Computed values

| crystal | space group | case | functional | computed band gap [eV] |
|---|---|---|---|---|
| IrRh2Pt | R-3m | (11-20) facet, t_film = 6.8 Å | r²SCAN | 0.00 |